{"compound": "InNiVBr₆ (indium nickel vanadium bromide)", "space_group": "P312, No. 149", "method": "DFT-r2SCAN", "remark": "not the ground state", "calculated band gap [eV]": 0.00}